Computed values

We ran rev-vdW-DF2 on Al(C2H5)2Cp adsorbed on Al/Cu-terminated η2-CuAl(001) (axes b < c < a) (remark: an adsorbate's ring lies on the surface, and has nearly left its metal) and found that its shortest bond from adsorbate Al to surface Cu is 2.42 Å, its shortest bond from adsorbate Al to surface Al is 2.77 Å, its shortest bond from adsorbate C to surface Al is 2.08 Å, its longest Al-C bond length within the adsorbate is 2.29 Å and its longest C-C bond length within the adsorbate is 1.57 Å.

When AlH(hfac) adsorbed on Al/Cu-terminated θ-CuAl2(101) (hfac: hexafluoroacetylacetonate) is calculated with rev-vdW-DF2, the shortest bond from adsorbate Al to surface Cu is 2.40 Å, the shortest bond from adsorbate Al to surface Al is 2.95 Å, the shortest bond from adsorbate O to surface Al is 1.96 Å, the shortest bond from adsorbate C to surface Al is 2.14 Å, the Al-H bond length within the adsorbate is 1.58 Å and the longest Al-O bond length within the adsorbate is 1.88 Å.